With PBE+D3(BJ), we obtain for an atomically thin sheet of rhombohedral BiSbSeTe2 in R3m, no. 160 (2 monolayers) (remark: doubtful) an ionization potential of 4.57 eV. Calculations on an atomically thin sheet of 4H-PbI2 (2 monolayers) with r2SCAN+rVV10 yield an ionization potential of 6.55 eV. With MEAM (force field), we obtain for PdNi2 in I4/mmm a bulk modulus of 187 GPa. With r2SCAN, we obtain for a neutral Hf antisite on the Zr site in a sheet of HfZrSe4 (24-atom supercell) a height between the outermost atoms of 3.116 Å, a mean outward shift of the defect site's first shell of neighbours of -0.024 Å and a largest shift of a host atom of 0.025 Å. Calculations on a (110) slab of L10 NiCu (13.8 Å thick) with LDA yield a mean distance to the nearest neighbour of 2.415 Å, a distance between the film's outermost nuclei of 12.05 Å and a shortest distance between two atoms of 2.375 Å. Calculations on a neutral As-site vacancy in skutterudite CoAs3 (32-atom simulation cell, Co-rich chemical potentials) with PBE yield a formation energy of 2.52 eV. Calculations on hexagonal Th2CoAu3 in P-6m2, no. 187 with r2SCAN yield a formation energy of -0.51 eV/atom. With PBEsol, we obtain for a neutral Th antisite on the Pt site in cubic ThPt2 in Fd-3m, no. 227 (24-atom supercell) a density of states within about 0.4 eV of the Fermi level of 0.840 states/eV per atom. With PBE, we obtain for SnSiC2 in P3m1 a calculated widest gap near the Fermi level of 1.079 eV and a calculated gap between filled and empty levels of 1.079 eV. With PBE+D3(BJ), we obtain for an atomically thin sheet of rhombohedral Bi2Te2S in R-3m, no. 166 (2 monolayers) an electron affinity of 4.52 eV. With PBE, we obtain for a (010) slab of orthorhombic TiSi in Cmmm, no. 65 (6.3 Å thick) a density of states within about 0.2 eV of the Fermi level of 0.757 states/eV per atom. With PET-OMAD-S (machine-learned potential), we obtain for trigonal SnSi4C3Ge2 in P3m1, no. 156 an elastic constant C44 of 58.80 GPa.